When the Ru-B pair (Ru on Cu's site and interstitial B) in Cu [Fm-3m] (108-site supercell, 4.09 Å apart, sharing 1 host neighbour, B beside 6 Cu) is calculated with r2SCAN (remark: not checked against measurements; the lone B has another site of nearly the same energy; may not be converged with the k-mesh), the binding energy (positive if they attract) is 0.027 eV.